| Compound | Symmetry | System | Method | Remark | Result |
|---|---|---|---|---|---|
| Sn$_3$Ge$_5$Se$_5$Te$_3$ | Cm | neutral V$_{Se}$ (site 4 of 4), periodic cell with 32 atoms | r2SCAN+rVV10 | - | mean outward shift of the defect site's first shell of neighbours -0.106 Å; largest shift of a host atom 1.006 Å |
| CdZnGeO4 | Cmcm | neutral O vacancy (4-fold site), 28-atom cell | r²SCAN | doubtful: the result may have an error that comes from the set-up or the analysis | mean outward shift of the defect site's first shell of neighbours -0.305 Å |
| Sc$_4$RuInGa$_2$ | R$\bar{3}$m | neutral V$_{Ru}$, periodic cell with 32 atoms | r²SCAN | - | mean outward shift of the defect site's first shell of neighbours -0.007 Å; largest shift of a host atom 0.036 Å |
| BaInTeO$_6$ | P312 | neutral V$_{O}$, periodic cell with 27 atoms | GGA-PBEsol | - | mean outward shift of the defect site's first shell of neighbours 0.272 Å; largest shift of a host atom 0.341 Å |